Computed values

We ran HSE06 with spin–orbit coupling on conduction electrons in BeS (beryllium monosulfide) [No. 186] and found that its Seebeck coefficient at 600 K (doping 1e+18 per cm³) is -578 μV/K, its Seebeck coefficient at 600 K (doping 1e+19 per cm³) is -380 μV/K, its Seebeck coefficient at 600 K (doping 1e+20 per cm³) is -188 μV/K and its Seebeck coefficient at 600 K (doping 1e+21 per cm³) is -48 μV/K.

When holes in SrPt4P6 [C2/c] is calculated with HSE06 with spin–orbit coupling, the Seebeck coefficient at 600 K (doping 1e+18 per cm³) is 646 μV/K, the Seebeck coefficient at 600 K (doping 1e+19 per cm³) is 449 μV/K, the Seebeck coefficient at 600 K (doping 1e+20 per cm³) is 254 μV/K and the Seebeck coefficient at 600 K (doping 1e+21 per cm³) is 87 μV/K.